Calculated properties

1. cubic tantalum(IV) carbide (TaC) (Fm-3m, no. 225), free-standing (100) slab, 1.34 nm thick,, thickness of 6 atomic planes: r²SCAN (remark: not checked against measurements) energy per atom relative to the bulk crystal at 0 K 0.163 eV per atom, excess energy normalized by the nominal surface area at 0 K 1.57 J m-2
2. hexagonal tantalum disilicide (TaSi2) (P6222, no. 180), suspended 1.18 nm diameter [2-1-10]-oriented nanowire, 36-atom Ta12Si24 repeat unit: RPBE on rescaled r²SCAN geometries (remark: not checked against measurements; partly reconstructed from the ideal cut) energy per atom relative to the bulk crystal at 0 K 0.665 eV per atom, excess energy normalized by the nominal surface area at 0 K 2.13 J m-2
3. hexagonal Al3Ir (P63/mmc, no. 194), suspended 0.95 nm diameter [2-1-10]-oriented nanowire, 20-atom Al15Ir5 repeat unit: RPBE on rescaled r²SCAN geometries (remark: not checked against measurements) energy per atom relative to the bulk crystal at 0 K 0.565 eV per atom, excess energy normalized by the nominal surface area at 0 K 1.38 J m-2
4. AuAl2 (Fm-3m), free-standing 0.21 nm thick (110) film, 1 atomic layer: PBEsol on rescaled r²SCAN geometries (remark: not checked against measurements) energy per atom relative to the bulk crystal at 0 K 1.248 eV per atom, excess energy normalized by the nominal surface area at 0 K 1.18 J m-2